Formula	Case	Theory	Remark	Energy relative to the bulk cubic (fluorite, Fm-3m) phase and free H2O at 0 K [meV per cation]
unsupported 8-cation-layer slab model of the (110) surface of cubic fluorite CeO2 (Fm-3m)	H2O coverage of 2 per 42 Å² on each side	r2SCAN on r2SCAN+rVV10 geometries	not checked against measurements	130.3